crystal, case, method, remark, result
clean TiN(100), "reaction [C2H5O]* + Mo(cht)(CO)3 → [C2H5O]Mo(cht)(CO)2* + CO (Mo(cht)(CO)3 = tricarbonyl(cycloheptatriene)molybdenum) at a full inhibitor layer of ethanol (bound by EtOH → C2H5O* + ½ H2; 6.7 per nm²), less one molecule per cell,, 1.78 nm² supercell, gas pressure 10 Pa", transition-state theory on r2SCAN+rVV10, not checked against measurements; a spectator ligand has slipped on or left its metal; no saddle was found; the products lie above the transition state; with estimated vibrations, "log10 of the net turnover frequency in s⁻¹ at 150 °C, neglecting competing reactions -19.2; log10 of the net turnover frequency in s⁻¹ at 250 °C, neglecting competing reactions -15.4; log10 of the net turnover frequency in s⁻¹ at 350 °C, neglecting competing reactions -12.8"
bare W(110), "reaction PC8H19O3* → C8H18 + PHO3* at a full inhibitor layer of octylphosphonic acid (bound by OctPO3H2 → PC8H18O3* + ½ H2; 5.4 per nm²), 1.48 nm² cell", transition-state theory on r2SCAN+rVV10, this method missed its lab check on layers' densities and losses; faster ways of decomposing weren't searched; other bonds change too; the products may lie far above their lowest places; with estimated vibrations, "log10 of the net turnover frequency in s⁻¹ at 150 °C, neglecting competing reactions -9.2; log10 of the net turnover frequency in s⁻¹ at 250 °C, neglecting competing reactions -4.8; log10 of the net turnover frequency in s⁻¹ at 350 °C, neglecting competing reactions -1.9; log10 of the net turnover frequency in s⁻¹ at 450 °C, neglecting competing reactions 0.2"
bare Ru(0001), "reaction [C4H9S]* + Si(OH)(OtBu)3 → OH* + [C4H9S]Si(OtBu)3 (Si(OH)(OtBu)3 = tris(tert-butoxy)(hydroxy)silane) at a full inhibitor layer of butanethiol (bound by BuSH → C4H9S* + ½ H2; 5.7 per nm²), 1.57 nm² cell, gas at 10 Pa", transition-state theory on optB88-vdW//r2SCAN+rVV10, "not checked against measurements; a surface atom is drawn up, over an unknown barrier; an inhibitor lifts off the surface, over an unknown barrier; from a constrained structure, not a true saddle; its electronic state is in doubt; the final products' energy is unknown; with estimated vibrations", "log10 of the net turnover frequency in s⁻¹ at 150 °C, neglecting competing reactions -83.8; log10 of the net turnover frequency in s⁻¹ at 250 °C, neglecting competing reactions -68.2; log10 of the net turnover frequency in s⁻¹ at 350 °C, neglecting competing reactions -57.6"
amorphous SiO2 surface with an OH density of 4.1 nm⁻² and chemisorbed O-MoH(C5H5)2* formed when MoCp2H2 reacts at O-H* and releases H2, "reaction MoH(C5H5)2* + H2 → MoH2(C5H5)2* + H* (with that H on an atom that held the fragment, and then MoC10H12 leaves to the gas), 1.45 nm² supercell, gas pressure 10 Pa", transition-state theory on optB88-vdW//r2SCAN+rVV10, "not checked against measurements; an approximate top, which may be no true saddle; an upper limit; one patch of a glass that a learned potential made; the precursor's own reaction is doubtful; the slab has a lower form", "log10 of the net turnover frequency in s⁻¹ at 150 °C, neglecting competing reactions -9.9; log10 of the net turnover frequency in s⁻¹ at 250 °C, neglecting competing reactions -7.4; log10 of the net turnover frequency in s⁻¹ at 350 °C, neglecting competing reactions -5.6; log10 of the net turnover frequency in s⁻¹ at 450 °C, neglecting competing reactions -4.3"
"Pt (111), bare", "reaction Hf(NMe2)4 → Hf(NMe2)3* + NMe2* (Hf(NMe2)4 = tetrakis(dimethylamido)hafnium) at a full inhibitor layer of butanal (bound by butanal → C4H7O* + ½ H2; 5.4 per nm²), less one molecule per cell,, 1.67 nm² supercell, gas pressure 10 Pa", transition-state theory on r2SCAN+rVV10, "not checked against measurements; from a constrained structure, not a true saddle; the final products' energy is unknown; the reference layer relaxed to a lower form; with estimated vibrations", "log10 of the net turnover frequency in s⁻¹ at 150 °C, neglecting competing reactions -25.3; log10 of the net turnover frequency in s⁻¹ at 250 °C, neglecting competing reactions -21.9; log10 of the net turnover frequency in s⁻¹ at 350 °C, neglecting competing reactions -19.5"
non-crystalline HfO2 with 6.7 surface OH groups per square nanometer, "reaction Hf(NEtMe)4 → HfC12H32N4(H)* (in which the surface's O-H bond parts, with what it took from the surface in brackets; Hf(NEtMe)4 = tetrakis(ethylmethylamido)hafnium) at a full inhibitor layer of bis(dimethylamino)dimethylsilane (bound by SiMe2(NMe2)2 + H* → SiC4H12N* + C2H7N; 1.7 per nm²), 1.19 nm² supercell, gas pressure 10 Pa", transition-state theory on optB88-vdW//r2SCAN+rVV10, "not checked against measurements; a product has no bond to the surface, and might desorb; one patch of a glass that a learned potential made; the product can fall back, so it assumes a further step that takes 1 s; with estimated vibrations", "log10 of the net turnover frequency in s⁻¹ at 150 °C, neglecting competing reactions -6.9; log10 of the net turnover frequency in s⁻¹ at 250 °C, neglecting competing reactions -9.1; log10 of the net turnover frequency in s⁻¹ at 350 °C, neglecting competing reactions -10.6"
"Cu (111), bare", "reaction [C4H9S]* + Ru(chd)(CO)3 → [C4H9S]Ru(chd)(CO)2* + CO (Ru(chd)(CO)3 = tricarbonyl(1,3-cyclohexadiene)ruthenium) at a full inhibitor layer of butanethiol (bound by BuSH → C4H9S* + ½ H2; 6.1 per nm²), 1.48 nm² supercell, gas pressure 10 Pa", transition-state theory on optB88-vdW//r2SCAN+rVV10, "not checked against measurements; from a constrained structure, not a true saddle; the final products' energy is unknown; with estimated vibrations", "log10 of the net turnover frequency in s⁻¹ at 150 °C, neglecting competing reactions -82.8; log10 of the net turnover frequency in s⁻¹ at 250 °C, neglecting competing reactions -67.3; log10 of the net turnover frequency in s⁻¹ at 350 °C, neglecting competing reactions -56.7"
clean amorphous Al2O3, "reaction Ru(PhEt)(Et-chd) → Ru(PhEt)* + Et-chd (Ru(PhEt)(Et-chd) = (1-ethyl-1,4-cyclohexadiene)(ethylbenzene)ruthenium), 1.11 nm² supercell, gas pressure 10 Pa", transition-state theory on r2SCAN+rVV10, this method missed its lab check on sticking probabilities; a higher saddle may lie on the way; a lower path may exist; crowded by its periodic images; includes a rearrangement of the surface; one patch of a glass that a learned potential made; the saddle may be that of another motion, "log10 of the net turnover frequency in s⁻¹ at 150 °C, neglecting competing reactions -6.8; log10 of the net turnover frequency in s⁻¹ at 250 °C, neglecting competing reactions -2.5; log10 of the net turnover frequency in s⁻¹ at 350 °C, neglecting competing reactions -1.2; log10 of the net turnover frequency in s⁻¹ at 450 °C, neglecting competing reactions -0.9"
"amorphous Si2N2O with surface coverages of 1.7 nm⁻² for NH2, 3.4 nm⁻² for OH and 3.4 nm⁻² for NH", "reaction N-H* + Ru(PhEt)(Et-chd) → N-Ru(Et-chd)(PhEt·H)* (Ru(PhEt)(Et-chd) = (1-ethyl-1,4-cyclohexadiene)(ethylbenzene)ruthenium), 1.18 nm² supercell, gas pressure 10 Pa", transition-state theory on rev-vdW-DF2//r2SCAN+rVV10, "this method missed its lab check on sticking probabilities; a lower path may exist; crowded by its periodic images; its edge-sharing tetrahedra may be unusually reactive; one patch of a glass that a learned potential made; the product can fall back, so it assumes a further step that takes 1 s; the slab has a lower form; with estimated vibrations", "log10 of the net turnover frequency in s⁻¹ at 150 °C, neglecting competing reactions -23.5; log10 of the net turnover frequency in s⁻¹ at 250 °C, neglecting competing reactions -22.1; log10 of the net turnover frequency in s⁻¹ at 350 °C, neglecting competing reactions -21.2; log10 of the net turnover frequency in s⁻¹ at 450 °C, neglecting competing reactions -20.5"
"amorphous WO3 with 4.1 OH per nm² (a model of tungsten's native oxide), carrying the product of O-H* + Ru(EtCp)(NC4H4) → O-Ru(EtCp)* + pyrrole", "reaction Ru(EtCp)* + H2 → RuH* + EtCpH, 1.46 nm² supercell, gas pressure 10 Pa", transition-state theory on rev-vdW-DF2//r2SCAN+rVV10, "not checked against measurements; a lower path may exist; a structure isn't fully relaxed; includes a rearrangement of the surface; one patch of a glass that a learned potential made; the product can fall back, so it assumes a further step that takes 1 s; the reference surface relaxed to a lower form; with estimated vibrations", "log10 of the net turnover frequency in s⁻¹ at 150 °C, neglecting competing reactions -15.5; log10 of the net turnover frequency in s⁻¹ at 250 °C, neglecting competing reactions -14.7; log10 of the net turnover frequency in s⁻¹ at 350 °C, neglecting competing reactions -14.1; log10 of the net turnover frequency in s⁻¹ at 450 °C, neglecting competing reactions -13.8"
non-crystalline TiO2 with 4.1 surface OH groups per square nanometer, "reaction O-H* + TiCl4 → O-TiCl3* + HCl at a full inhibitor layer of acetylacetone (enol) (bound by Hacac + OH* → C5H7O2* + H2O; 2.0 per nm²), 1.46 nm² supercell, gas pressure 10 Pa", transition-state theory on rev-vdW-DF2//r2SCAN+rVV10, "not checked against measurements; from a constrained structure, not a true saddle; one patch of a glass that a learned potential made; the products lie above the transition state; with estimated vibrations", "log10 of the net turnover frequency in s⁻¹ at 150 °C, neglecting competing reactions 4.2; log10 of the net turnover frequency in s⁻¹ at 250 °C, neglecting competing reactions 4.0; log10 of the net turnover frequency in s⁻¹ at 350 °C, neglecting competing reactions 3.7"
"Co (0001), bare", "reaction Ru(chd)(CO)3 → Ru(chd)(CO)2* + CO* (Ru(chd)(CO)3 = tricarbonyl(1,3-cyclohexadiene)ruthenium), 0.84 nm² supercell, gas pressure 10 Pa", transition-state theory on optB88-vdW//r2SCAN+rVV10, r2SCAN+rVV10 missed its lab check on sticking probabilities; a lower path may exist; a structure isn't fully relaxed, "log10 of the net turnover frequency in s⁻¹ at 150 °C, neglecting competing reactions 4.2; log10 of the net turnover frequency in s⁻¹ at 250 °C, neglecting competing reactions 4.2; log10 of the net turnover frequency in s⁻¹ at 350 °C, neglecting competing reactions 4.1; log10 of the net turnover frequency in s⁻¹ at 450 °C, neglecting competing reactions 4.1"
"Si0.5Ge0.5(100)-(2×1), with one H on each dimer atom", "reaction Si-H* + SiH3Cl → Si-Cl* + SiH4, 1.22 nm² cell, gas at 10 Pa", transition-state theory on r2SCAN+rVV10, this method missed its lab check on sticking probabilities; one random arrangement of the alloy; with estimated vibrations, "log10 of the net turnover frequency in s⁻¹ at 150 °C, neglecting competing reactions -16.1; log10 of the net turnover frequency in s⁻¹ at 250 °C, neglecting competing reactions -12.8; log10 of the net turnover frequency in s⁻¹ at 350 °C, neglecting competing reactions -10.5; log10 of the net turnover frequency in s⁻¹ at 450 °C, neglecting competing reactions -8.8"
"Mo (110), bare", "reaction [C8H17S]* + MoO2Cl2 → Cl* + [C8H17S]MoO2Cl at a full inhibitor layer of 1-octanethiol (bound by OctSH → C8H17S* + ½ H2; 5.9 per nm²), less one molecule per cell,, 1.54 nm² supercell, gas pressure 10 Pa", transition-state theory on r2SCAN+rVV10, "not checked against measurements; from a constrained structure, not a true saddle; the reference layer relaxed to a lower form; the top may be a constrained point on the way into the layer; with estimated vibrations", "log10 of the net turnover frequency in s⁻¹ at 250 °C, neglecting competing reactions -13.6; log10 of the net turnover frequency in s⁻¹ at 400 °C, neglecting competing reactions -9.2; log10 of the net turnover frequency in s⁻¹ at 550 °C, neglecting competing reactions -6.5"
"AlN(0001), with NH2 on three in four of the top Al atoms and NH3 on the rest, carrying the product of N-H* + Ru(cymene)(chd) → N-Ru(cymene)(chd·H)*", "reaction Ru(cymene)(chd·H)* + H2 → Ru(chd·H)(H2)* + cymene (with the co-reactant's H-H bond parted), 1.00 nm² supercell, gas pressure 10 Pa", transition-state theory on r2SCAN+rVV10, not checked against measurements; a lower path may exist; crowded by its periodic images; the ligand could probably leave far faster unaided; the polar slab has an unscreened field; the precursor's own reaction is doubtful; the reference surface relaxed to a lower form, "log10 of the net turnover frequency in s⁻¹ at 150 °C, neglecting competing reactions 3.4; log10 of the net turnover frequency in s⁻¹ at 250 °C, neglecting competing reactions 3.7; log10 of the net turnover frequency in s⁻¹ at 350 °C, neglecting competing reactions 3.9; log10 of the net turnover frequency in s⁻¹ at 450 °C, neglecting competing reactions 4.1"
disordered RuO2 adlayer on Ru(0001) with surface OH coverage of 3.8 per nm² (model of native RuOx on Ru), "reaction O-H* + Ru(EtCp)2 → O-Ru(EtCp)* + EtCpH (Ru(EtCp)2 = bis(ethylcyclopentadienyl)ruthenium) at a full inhibitor layer of aniline (bound by aniline + OH* → C6H6N* + H2O; 3.8 per nm²), less one molecule per cell,, 1.57 nm² supercell, gas pressure 10 Pa", transition-state theory on r2SCAN+rVV10, not checked against measurements; its electronic state is in doubt; one patch of a glass that a learned potential made; with estimated vibrations, "log10 of the net turnover frequency in s⁻¹ at 150 °C, neglecting competing reactions -15.0; log10 of the net turnover frequency in s⁻¹ at 250 °C, neglecting competing reactions -12.3; log10 of the net turnover frequency in s⁻¹ at 350 °C, neglecting competing reactions -10.6"
"bare cubic TaN(100), distorted", "reaction [C2H3O2]* + Ta(NMe2)5 → NMe2* + [C2H3O2]Ta(NMe2)4* (Ta(NMe2)5 = pentakis(dimethylamido)tantalum) at a full inhibitor layer of acetic acid (bound by AcOH → C2H3O2* + ½ H2; 5.2 per nm²), less one molecule per cell,, 1.54 nm² supercell, gas pressure 10 Pa", transition-state theory on optB88-vdW//r2SCAN+rVV10, "not checked against measurements; from a constrained structure, not a true saddle; its electronic state is in doubt; other bonds change too; the ideal slab's distortion is peculiar to this cell; with estimated vibrations", "log10 of the net turnover frequency in s⁻¹ at 150 °C, neglecting competing reactions -27.8; log10 of the net turnover frequency in s⁻¹ at 250 °C, neglecting competing reactions -23.5; log10 of the net turnover frequency in s⁻¹ at 350 °C, neglecting competing reactions -20.6"
GaN(0001) with three OH and one H2O per four surface Ga atoms, "reaction O-H* + RuO4 → O-RuO3(OH)*, 1.05 nm² supercell, gas pressure 10 Pa", transition-state theory on r2SCAN+rVV10, "this method missed its lab check on sticking probabilities; a higher saddle may lie on the way; a lower path may exist; other bonds change too; the polar slab has an unscreened field; the product can fall back, so it assumes a further step that takes 1 s; the slab has a lower form", "log10 of the net turnover frequency in s⁻¹ at 150 °C, neglecting competing reactions -17.1; log10 of the net turnover frequency in s⁻¹ at 250 °C, neglecting competing reactions -16.3; log10 of the net turnover frequency in s⁻¹ at 350 °C, neglecting competing reactions -15.8; log10 of the net turnover frequency in s⁻¹ at 450 °C, neglecting competing reactions -15.4"
amorphous Si3N4 with 4.3×10¹⁴ cm⁻² NH2 and 4.3×10¹⁴ cm⁻² NH, "reaction N-H* + SiHCl3 → N-SiHCl2* + HCl, 1.16 nm² supercell, gas pressure 10 Pa", transition-state theory on rev-vdW-DF2//r2SCAN+rVV10, "this method missed its lab check on sticking probabilities; a lower path may exist; an adduct forms first, over the path's highest saddle; includes a surface proton's move; its edge-sharing tetrahedra may be unusually reactive; one patch of a glass that a learned potential made; the adsorbed by-product has given its proton to another atom; the slab has a lower form", "log10 of the net turnover frequency in s⁻¹ at 150 °C, neglecting competing reactions 0.2; log10 of the net turnover frequency in s⁻¹ at 250 °C, neglecting competing reactions 0.0; log10 of the net turnover frequency in s⁻¹ at 350 °C, neglecting competing reactions -0.1; log10 of the net turnover frequency in s⁻¹ at 450 °C, neglecting competing reactions -0.2"
amorphous MoO3 with 4.1 OH per nm² (a model of molybdenum's native oxide), "reaction O-H* + MoO2Cl2 → O-MoO2Cl* + HCl at a full inhibitor layer of pyridine (bound by pyridine → C5H4N* + H*; 2.0 per nm²), less one molecule per cell,, 1.46 nm² cell, gas at 10 Pa", transition-state theory on r2SCAN+rVV10, "not checked against measurements; a lower path may exist; a structure isn't fully relaxed; from a constrained structure, not a true saddle; its electronic state is in doubt; one patch of a glass that a learned potential made; the constraint may raise the top; with estimated vibrations", "log10 of the net turnover frequency in s⁻¹ at 250 °C, neglecting competing reactions -0.5; log10 of the net turnover frequency in s⁻¹ at 400 °C, neglecting competing reactions -0.6; log10 of the net turnover frequency in s⁻¹ at 550 °C, neglecting competing reactions -0.7"
hydroxylated m-ZrO2(-111) slab carrying 4.5 bridging OH per nm², "reaction [C4H8O]H* + MoCl5 → [C4H8O]MoCl4* + HCl at a full inhibitor layer of butanal (bound by butanal + H* → C4H9O*; 3.0 per nm²), less one molecule per cell,, 1.33 nm² supercell, gas pressure 10 Pa", transition-state theory on optB88-vdW//r2SCAN+rVV10, not checked against measurements; other bonds change too; with estimated vibrations, "log10 of the net turnover frequency in s⁻¹ at 250 °C, neglecting competing reactions 4.1; log10 of the net turnover frequency in s⁻¹ at 400 °C, neglecting competing reactions 4.1; log10 of the net turnover frequency in s⁻¹ at 550 °C, neglecting competing reactions 4.0"
"Si(100)-(2×1), with one H on each dimer atom, carrying the product of Si-H* + MoO2Cl2 → Si-MoO2Cl* + HCl (with one of its O inserted into a bond of the surface)", "reaction MoOCl(μ-O)* + H2 → MoHCl(OH)(μ-O)*, 1.18 nm² supercell, gas pressure 10 Pa", transition-state theory on optB88-vdW//r2SCAN+rVV10, "not checked against measurements; a barrierless path may exist; a spin crossing wasn't calculated; a structure isn't fully relaxed; its electronic state is in doubt; the path runs on past a lower product; the path was followed in a higher electronic state; the precursor's own reaction is doubtful; the product can fall back, so it assumes a further step that takes 1 s", "log10 of the net turnover frequency in s⁻¹ at 150 °C, neglecting competing reactions -11.9; log10 of the net turnover frequency in s⁻¹ at 250 °C, neglecting competing reactions -11.5; log10 of the net turnover frequency in s⁻¹ at 350 °C, neglecting competing reactions -11.2; log10 of the net turnover frequency in s⁻¹ at 450 °C, neglecting competing reactions -10.9"
wurtzite-type CoO(0001) surface with a bridging OH coverage of 5.7 nm⁻² (model of the native oxide of Co), "reaction Ru(cymene)(chd) → C16H21Ru* + H* (by C-H scission, and then H2O leaves to the gas, taking the surface's OH with it; Ru(cymene)(chd) = (1,3-cyclohexadiene)(p-cymene)ruthenium), 1.40 nm² supercell, gas pressure 10 Pa", transition-state theory on rev-vdW-DF2//r2SCAN+rVV10, this method missed its lab check on sticking probabilities; a lower path may exist; an upper limit; this method nearly closes the oxide's gap; with estimated vibrations, "log10 of the net turnover frequency in s⁻¹ at 150 °C, neglecting competing reactions -5.9; log10 of the net turnover frequency in s⁻¹ at 250 °C, neglecting competing reactions -5.3; log10 of the net turnover frequency in s⁻¹ at 350 °C, neglecting competing reactions -4.9; log10 of the net turnover frequency in s⁻¹ at 450 °C, neglecting competing reactions -4.5"
"hydroxylated hexagonal La2O3(0001), with 10.0 OH per nm²", "reaction [C4H9S]* + MoO2Cl2 → Cl* + [C4H9S]MoO2Cl at a full inhibitor layer of butanethiol (bound by BuSH + OH* → C4H9S* + H2O; 5.8 per nm²), less one molecule per cell,, 1.20 nm² cell, gas at 10 Pa", transition-state theory on optB88-vdW//r2SCAN+rVV10, "not checked against measurements; from a constrained structure, not a true saddle; other bonds change too; the products lie above the transition state; the slab has a lower form; the surface has many forms, and lower ones may exist; with estimated vibrations", "log10 of the net turnover frequency in s⁻¹ at 250 °C, neglecting competing reactions 3.0; log10 of the net turnover frequency in s⁻¹ at 400 °C, neglecting competing reactions 2.1; log10 of the net turnover frequency in s⁻¹ at 550 °C, neglecting competing reactions 1.5"